## bilayer of H-MoSTe (S-Mo-Te from the bottom) on H-MoSTe (Te-Mo-S from the bottom) in AbA AbA stacking, stacking sequence read from the bottom up, capital letters denote anions
r²SCAN+rVV10 results
remark: not checked against measurements
energy relative to AbA BcB stacking: 85.57 meV per unit cell
interlayer spacing between the facing atomic planes: 3.662 Å